Formula & Space group & Method & Remark & Formation energy from the elements [eV atom⁻¹] \\
\hline
CaHfSiGeO7 & P1 & vdW-DF2 & doubtful: it includes the strain energy of another functional's geometry & -3.0 \\
Al3InP3Sb & Pmm2, #25 & MS2 & - & -0.4 \\